Calculated properties

| formula | system | functional | remark | energy of solution per Ca ion, rock-salt CaO taken up, monoclinic ZrO₂ given off [eV per Ca] | change in vacuum-level offset upon doping (face nearer the dopants minus far face) [eV] |
|---|---|---|---|---|---|
| isolated slab with 6 metal-atom layers built from bulk ferroelectric Pca21 ZrO₂ in the (100) orientation | polar axis c, 1×2 cell, bare, doped with 1 Ca for Zr and 1 O vacancy per 51 Å² cell, dopants in the outermost cation layer | r²SCAN+rVV10 | not checked against measurements; the doped film is only metastable | -0.074 | -0.69 |